| Crystal | Symmetry | Theory | Result | experiment |
|---|---|---|---|---|
| chalcopyrite AgGaSe2 | I-42d | BEEF-vdW | lattice constant a 6.144 Å; lattice constant c 11.247 Å | a = 5.985, c = 10.9 Å (chalcopyrite, 298 K) |
| BaHo2O5Zn | Pnma | HSEsol | electronic permittivity 4.02 | - |
| Ni2Si | Pnma | rVV10 | formation energy -0.46 eV/atom | formation enthalpy -139 kJ/mol |
| Zr2SnC MAX phase | P63/mmc | HSE06 hybrid DFT | lattice constant a 3.350 Å; lattice constant c 14.702 Å | a = 3.358, c = 14.57 Å (211 MAX phase) |
| MnGa4 | Im-3m | rev-vdW-DF2 | formation energy -0.18 eV/atom | - |
| C16 NiZr2 | I4/mcm | revTPSS | elastic constant C33 176 GPa; elastic constant C44 30.4 GPa; elastic constant C66 12.8 GPa | C33 144.8 GPa (single crystal, 293 K), C44 23.99 GPa (single crystal, 293 K), C66 9.66 GPa (single crystal, 293 K) |
| alpha-BeH2 | - | revPBE | isotropic shear modulus 21.9 GPa; isotropic Young's modulus 47.3 GPa; isotropic Poisson's ratio 0.0783; elastic constant C11 33.1 GPa; elastic constant C12 -2.8 GPa; elastic constant C13 0.0 GPa | - |
| Co3Sn2S2 | R-3m | HSEsol | lattice constant a 5.360 Å; lattice constant c 13.132 Å | a = 5.369 Å (rhombohedral, 300 K) |
| BBe4 | P4/nmm | PBE0 | elastic constant C33 306 GPa; elastic constant C44 179 GPa; elastic constant C66 115 GPa | - |
| spinel Sn3N4 | Fd-3m | LAK | elastic constant C33 278 GPa; elastic constant C44 140 GPa; elastic constant C66 140 GPa | - |
| C14 Fe2Sc | - | HSE06+D3 | formation energy -0.09 eV/atom | - |
| calcite-type CFeO3 | - | r²SCAN+rVV10, Reuss's bound, as under hydrostatic pressure | bulk modulus 125 GPa | bulk modulus 117 GPa |